DFT results

* adsorbed O3 on bare W(110), coverage 0.88 per nm², reacted: split into 3 × O (on W), 2 O-O bonds opened: rev-vdW-DF2 d_min(O_ads-W_surf) 2.04 angstrom